Calculated properties

Q: What does PBE give for wurtzite AlN (space group P63mc)?
A: The lowest optical phonon at the zone centre (negative if imaginary) is 237.2 cm⁻¹.

Task: estimate the MACE-MPA-0 (machine-learned potential) result for WIrO4 (space group Pmmm) (remark: doubtful: it relaxed to a cell whose proportions differ from the given one's by over 8%).
Answer: lowest optical phonon at the zone centre (negative if imaginary) 62.11 cm⁻¹